DFT results

We ran r2SCAN on HSE06 geometries on Au on Si's site next to Sn on Si's site in diamond cubic Si (Fd-3m) (charge +1, spin 1, about C3v symmetry) (remark: the ground state is unsure) and found that its summed spin population Σρ(Au) is 0.29 electrons, its summed spin population Σρ(Si) is 1.70 electrons and its summed spin population Σρ(Sn) is 0.01 electrons.